DFT results

N5Ti2VZr2 (space group R-3m, rhombohedral), neutral vacant vanadium site (Va_V), 40 atoms per supercell, pure elements as reference | PBEsol (remark: doubtful) | formation energy E_f: 2.18 eV